Calculations on the reaction MoCl5 → MoCl4* + Cl* at a full inhibitor layer of bis(dimethylamino)dimethylsilane (bound by SiMe2(NMe2)2 → SiC4H12N* + C2H6N*; 1.3 per nm²), less one molecule per cell, on bare W(110) slab (1.48 nm² slab cell, gas phase at 10 Pa) with transition-state theory on rev-vdW-DF2//r2SCAN+rVV10 (remark: not checked against measurements; with estimated vibrations) yield a log10 of the rate constant of the reaction from the adsorbed state in s⁻¹ (400 °C) of 9.6.

With HSE06 on r2SCAN geometries, we obtain for a Ga atom (bonded to 5 O at 1.83 to 2.16 Å) in a-InGaZnO (In:Ga:Zn = 3:2:1) (non-defective cell, melt-quench realization 1) (remark: such values missed their lab check; a learned potential made the glass; the sign means little, as η is near 1) a quadrupole coupling C_Q of ⁷¹Ga of 17.8 MHz.

With HSE06 on r2SCAN geometries, we obtain for an O atom (bonded to 4 In at 2.07 to 2.47 Å) in amorphous In2O3 (defect-free, quenched sample 1) (remark: such values missed their lab check; a learned potential made the glass) a quadrupole coupling C_Q of ¹⁷O of 5.83 MHz.

Calculations on a surface O atom (bonded to H and Zr; accepting 2 H bonds from O; 0.3 Å below the surface's top heavy atom; one of 3 alike) of hydroxylated m-ZrO2(-111) with 2.3 terminal OH, 2.3 bridging OH and 2.3 H2O per nm² with r2SCAN ΔSCF on r2SCAN+rVV10 geometries (remark: its lab check passed, but had no case like this) yield a core-level O 1s binding energy (from the vacuum level, calibrated to one measured line) of 535.85 eV, a core-level O 1s binding-energy shift (relative to the substrate's own line) of 1.34 eV, an initial-state part of the O 1s shift (relative to the substrate's own line) of 0.08 eV and a final-state (screening) part of the O 1s shift (relative to the substrate's own line) of 1.26 eV.

Calculations on N absorbed interstitially just under the (111) surface of Rh (nitrogen overlayer of 10.6 atoms/nm² (6 per cell), most loosely bound atom at its most stable interstitial site within a depth of 2.15 Å, others left adsorbed) with RPBE on rescaled rev-vdW-DF2 geometries (remark: the same calculation in rev-vdW-DF2 missed its lab check on pure metals; reference state: metastable, as a structure with two adatoms bonded lies lower) yield an energy relative to N on the surface of -0.04 eV.

With LAK on r2SCAN geometries, we obtain for an In atom (neighbours O at 2.05, 2.05, 2.10, 2.19 and 2.58 Å; nearest metal Ga at 3.18 Å; 4.23 Å from the defect) at an O vacancy (charge +1; the missing O was bonded to 3 In and 1 Ga; nearest metals In at 1.9 Å, In at 2.1 Å, Ga at 2.4 Å, In at 2.6 Å and In at 3.8 Å) in amorphous In-Ga oxide (In:Ga = 1:1) (remark: not checked against measurements; a learned potential made the glass; the isotropic part lacks core polarization; this form is never the stable one in HSE06) an isotropic ¹¹⁵In hyperfine coupling of 82.0 MHz, a principal ¹¹⁵In hyperfine value (smallest in size) of 76.0 MHz, a principal ¹¹⁵In hyperfine value (middle in size) of 77.0 MHz and a principal ¹¹⁵In hyperfine value (largest in size) of 92.0 MHz.

Calculations on a Cl atom (bonded to 2 Ir of the surface) of reacted SiMeCl3 (split into CH3Cl2Si (on Ir and O) and Cl (on Ir)) on Ir(111)-(2×2)-O (θ = 1/4, fcc sites) (surface concentration Γ = 0.98 nm⁻²) with PBEsol ΔSCF on r2SCAN+rVV10 geometries (remark: not checked against measurements; other products may be lower) yield a core-level Cl 2p3/2 binding-energy shift (relative to Cl bonded to Si in gaseous SiMeCl3, after adding the adsorbate-free surface's work function) of -2.29 eV.

Calculations on the aq. reaction producing SiF(SiH3)2(OSiH3) + H2O from SiF(SiH3)3 + H2O2 (purely implicit solvation in pure water, undissociated molecules at 1 M) with r2SCAN-D4/SMD//B3LYP-D4 (remark: checked against only a few measurements) yield a Gibbs energy of reaction at 25 °C of -504.8 kJ/mol.

Calculations on the initial uptake of tricarbonyl(trimethylenemethane)ruthenium after the inhibitor ethanol (100 Pa; a full layer wherever it stays) on bare Mo(110) as against amorphous SiO2 with 4.1 × 10¹⁴ OH/cm² (precursor gas at 10 Pa) with transition-state theory on rev-vdW-DF2//r2SCAN+rVV10 (no better than guessing on published processes) (remark: this method missed its lab check on sticking probabilities; first steps on ideal surfaces, not a film's selectivity; one patch of a glass that a learned potential made; the reference surface relaxed to a lower form; the slab has a lower form; this approach missed its lab check on selectivity; uptake on Mo(110) is rough) yield a log10 of the uptake rate on Mo(110) over that on SiO2 (150 °C) of -1.0.

Calculations on the decomposition of surface-bound CH2C(C)C(C)CHO to surface-bound CH2C(C)C(C)CO and hydrogen adatom on Ru(0001) with r2SCAN+rVV10//rev-vdW-DF2 (remark: not checked against measurements) yield a reaction energy (each species adsorbed separately) of 0.16 eV.

With LAK + Boltzmann transport with a constant mean free path, we obtain for PtTe2 in P-3m1 (r2SCAN structure) (remark: the same calculation in r2SCAN missed its lab check; without dispersion, so weakly bound layers or chains may lie too far apart) an apparent carrier density from the size of the mean Hall coefficient at 295 K of 0.551 ×10²² cm⁻³ and a Hall mobility at 295 K per nm of mean free path of 4.40 cm²/(V s).

With HSE06//r2SCAN+rVV10, we obtain for the reaction O(surface) + 2 HF(g) → 2 F(surface) + H2O(g) on reconstruction of the clean β-phase Ga2O3 (010) face, with 2.9 O removed per nm² and 2 F put in place of each (surface area of 1.37 nm² per cell) (remark: not checked against measurements; a rebuilt layer, which a real surface needn't reach) a mean reaction energy (from zero up to this coverage) of -1.95 eV and a mean reaction energy (from 0.7 per nm² up to this coverage) of -1.86 eV.

Calculations on an In atom (neighbours O at 2.14, 2.17, 2.17, 2.22 and 2.52 Å; H at 1.83 Å; nearest metal Zn at 2.99 Å; 1.83 Å from the defect) at an O vacancy holding one H (charge -1; as H on metal; the missing O was bonded to 3 In; nearest metals In at 2.0 Å, In at 2.2 Å, In at 2.3 Å, Ga at 3.2 Å and Zn at 3.6 Å) in low-density amorphous InGaZnO4 (4.75 g/cm³) with HSE06 ΔSCF on r2SCAN geometries (remark: not checked against measurements; a learned potential made the glass; it may ionize in a larger cell; metals trap two of the electrons, and in HSE06 such forms are almost never as stable as charge +1; without the cell's charged background, about 0.2 eV higher per unit of positive charge) yield a core-level In 3d binding-energy shift (relative to its element's mean in the defect-free film) of 0.08 eV.

With RPBE on r2SCAN+rVV10 geometries, we obtain for a shorted FeCAP made of (001)-oriented Pca21 Hf0.5Zr0.5O2 and Pd(111) electrodes (8 cation layers thick, ordered alloy, fcc Pd strained to match the film, abrupt interfaces, single domain, polarization relative to cubic fluorite) (remark: not checked against measurements; the electrode is strained by up to 5.4%) an out-of-plane electric field in the film (negative if it opposes the polarization) of 1.7 MV/cm.

With r2SCAN+rVV10//rev-vdW-DF2, we obtain for CHCCHC on (010)-oriented NiSi with a mixed Ni/Si terminating layer (crystal axes chosen so that b < a < c) (remark: the same calculation in rev-vdW-DF2 missed its lab check; the surface itself rearranges) a formation energy (against CH4(g) and H2(g)) of 5.71 eV.

Calculations on a freestanding (110)-oriented rutile GeO2 (P42/mnm) film 4 cation layers thick (clean film held at -2% biaxial lattice strain) with r2SCAN+rVV10 (remark: not checked against measurements) yield an in-plane stress along the cell's 2.82 Å edge (of the equally strained bulk crystal, positive if tensile) of -15.40 GPa, an in-plane stress perpendicular to the cell's 2.82 Å edge (of the equally strained bulk crystal, positive if tensile) of -15.85 GPa, an in-plane shear stress magnitude along the cell's 2.82 Å edge (of the equally strained bulk crystal) of 0.00 GPa, a surface stress along the cell's 2.82 Å edge (positive if tensile) of 4.89 N/m, a surface stress perpendicular to the cell's 2.82 Å edge (positive if tensile) of -0.01 N/m and a magnitude of the shear surface stress along the cell's 2.82 Å edge of 0.00 N/m.

Calculations on an O atom (bonded to 1 In and 2 Ga; to 1 In, 2 Ga and 1 Zn without the defect; 2.62 Å from the defect) at an O vacancy (charge +2; the missing O was bonded to 2 In and 1 Ga; nearest metals In at 2.4 Å, Ga at 2.6 Å, Ga at 2.8 Å, In at 3.0 Å and Ga at 3.2 Å) in a-InGaZnO (In:Ga:Zn = 1:2:1) with DFT-r2SCAN (remark: such values missed their lab check; a learned potential made the glass) yield a quadrupole coupling C_Q of ¹⁷O of 4.38 MHz and a field-gradient asymmetry η of 0.75.

Calculations on the silicon vacancy (V_Si) in sinoite (N2OSi2) (charge -4, atom: Si with 2 N at 1.59 to 1.77 Å and 2 O at 1.69 to 1.71 Å, part of the defect) with DFT-r2SCAN yield a Bader charge of Si (ground state) of 3.13 e and a change in the Bader charge of Si (from the perfect crystal) of 0.00 e.

With r2SCAN+rVV10, we obtain for MoOCl4 adsorbed on a full inhibitor layer of aniline (bound by aniline + OH* → C6H6N* + H2O; 4.5 per nm²), less one molecule per cell, on amorphous Al2O3 with 7.2 OH per nm² (1.11 nm² cell) (remark: not checked against measurements; includes a rearrangement of the surface; one patch of a glass that a learned potential made; the slab has a lower form) a molecular adsorption energy (negative if bound) of -1.25 eV.

Calculations on the gas-phase ion-pair formation e⁻ + SbHF → SbF⁺ + H⁻ + e⁻ with PBE0-D3(BJ)//ωB97X-D3(BJ) (remark: not checked against measurements) yield a thermochemical threshold energy at 0 K of 10.58 eV.

With DLPNO-CCSD(T)/CBS//B3LYP-D4 plus ωB97M-V/SMD solvation with no outer waters, we obtain for the uptake of one C2H5NO2 molecule by [TaO(OH)3(H2O)2](aq) to produce [Ta(C2H4NO2)(OH)4](aq) with loss of 2 H2O (ligand, in any protonation state: acetohydroxamate) (remark: not checked against measurements, and ωB97M-V/SMD's mean absolute error on binding constants is 8.1 log units) a log10 of the equilibrium constant at 25 °C of 6.1.

With HSE06-D3(BJ)//r2SCAN+rVV10, we obtain for the etch step (*Si)2SiCl2 + H2O(g) → (*Si)SiCl2(OH) + *SiH (H2O breaking the Si-Si back bond; once the site has reacted with 1 Cl2) on Si(100)-(2×1), with one Cl on each dimer atom (1.18 nm² cell) (remark: r2SCAN+rVV10 missed its lab check on barriers; includes the strain of a crowded layer) an activation barrier (from the adsorbed state) of 0.31 eV, a transition-state energy (relative to the separated reactants) of 0.16 eV, a reverse barrier of 1.58 eV and an overall barrier (largest rise from any state to a later one) of 0.31 eV.

Calculations on the reaction Mo((CH3)3CN)2Cl2* + H* → Mo((CH3)3CN)2Cl* + HCl* on Mo(110) with optB88-vdW//rev-vdW-DF2 (remark: this method puts whole depositions too far uphill) yield a reaction energy (each species adsorbed separately) of 2.37 eV.

With ωB97M-V/C-PCM//B3LYP-D4, we obtain for the hydrolytic cleavage of the Si-C bond in aqueous SiF3-CH3 (a cluster representing a low-k OSG dielectric) (pure water, 4 explicit water molecules added, via the associative pathway) (remark: this method missed its lab check) a Gibbs energy of the product complex relative to the separated reactants (25 °C) of -46.7 kJ/mol.